Computed values

formula  space group  theory  absolute energy offset of the nearest Weyl/Dirac point from the Fermi energy in HSE06 [eV]  HSE06 separation of the Weyl nodes closest to the Fermi level [Å⁻¹]  smallest band gap on a k-space sphere around the Weyl or Dirac node closest to the Fermi level (HSE06) [eV]  log₁₀(ne/cm⁻³) at 300 K from HSE06
CrSi2  I4/mmm  HSE06 with spin-orbit coupling  0.00  0.00  0.063  19.0